Computed values

Calculations on an O atom (bonded to 1 In and 3 Zn at 1.97 to 2.11 Å) in InGaZnO4 (amorphous, quench rate = 270 K/ps) (non-defective cell, melt-quench realization 6) with r2SCAN (remark: such values missed their lab check; a learned potential made the glass) yield a ¹⁷O quadrupole coupling constant (C_Q) of 1.57 MHz and an asymmetry parameter η of the electric field gradient tensor of 0.56.